GGA-PBEsol predicts that the (110) facet of zinc-blende gallium arsenide (10.1 Å thick layer) has a surface energy σ of 0.70 J/m². When the (110) surface of GaAs (F-43m) is measured, the surface energy is 0.86 J/m² (zinc-blende, (110) face).